Calculated properties

Crystal & Space group & System & Functional & Remark & Result \\
\hline
MgZnGa & P-6m2, #187 & (11-20) surface plane, 10.8 Å film & HSEsol & - & D(E) averaged from about 0.2 eV below to about 0.2 eV above E_F 0.381 states/eV per atom \\
Fe4CoPt3 & I4/mmm, #139 & - & DFT-PBEsol & - & D(E) averaged from about 0.2 eV below to about 0.2 eV above E_F 0.859 states/eV per atom; DOS spin polarization near E_F -43.12 %; isotropic shear modulus μ (Hill approximation) 99.32 GPa; E_VRH 259.4 GPa; elastic tensor component C11 299.0 GPa; elastic tensor component C12 185.7 GPa \\
CaLa2Ni2 & Cmmm, #65 & (100) surface plane, 6.2 Å film & r2SCAN+rVV10 & - & D(E) averaged from about 0.2 eV below to about 0.2 eV above E_F 0.978 states/eV per atom \\
RuRh3 & I4/mmm, #139 & (100) surface plane, 9.4 Å film & DFT-HSE06 & doubtful & D(E) averaged from about 0.2 eV below to about 0.2 eV above E_F 0.879 states/eV per atom \\
PtNiAl2 & Fm-3m & - & vdW-DF-cx & - & D(E) averaged from about 0.2 eV below to about 0.2 eV above E_F 0.386 states/eV per atom; average electron speed at the Fermi level 7.998 10⁵ m/s \\
MgY3Ir2 & P4/mmm, #123 & (101) surface plane, 9.9 Å film & DFT-PBEsol & - & D(E) averaged from about 0.2 eV below to about 0.2 eV above E_F 0.797 states/eV per atom \\
LaNiSiN & P4/nmm & (100) surface, 7.6 Å film & optB86b-vdW & - & D(E) averaged from about 0.2 eV below to about 0.2 eV above E_F 0.591 states/eV per atom \\
Ru3CoNiAl5 & P4mm & (110) surface, 4.2 Å film & DFT-r2SCAN & - & D(E) averaged from about 0.2 eV below to about 0.2 eV above E_F 0.720 states/eV per atom; DOS spin polarization near E_F -1.98 %; max. atomic spin moment m_s 1.501 μB \\
Ta6WC7 & C2/m, #12 & (001) surface plane, 13.9 Å film & DFT-r2SCAN & - & D(E) averaged from about 0.2 eV below to about 0.2 eV above E_F 0.297 states/eV per atom \\
Sc2Pd2Sn & P4/mbm & (100) surface, 3.7 Å film & MS1 & - & D(E) averaged from about 0.2 eV below to about 0.2 eV above E_F 0.426 states/eV per atom \\
Hf2AlSi2 & Immm, #71 & - & r2SCAN+rVV10+SOC & - & D(E) averaged from about 0.2 eV below to about 0.2 eV above E_F 0.378 states/eV per atom \\
BaAuO2 & P63/mmc & (11-20) surface, 4.2 Å film & DFT-r2SCAN & doubtful: a missing or small moment may come from starting with too little spin, or none & D(E) averaged from about 0.2 eV below to about 0.2 eV above E_F 1.714 states/eV per atom \\